InAl2N2P [Cm], neutral N vacancy (site 3 of 4), 36-atom cell | r²SCAN | mean outward relaxation of the nearest neighbours around the defect 0.089 angstrom | largest displacement of a host atom 0.347 angstrom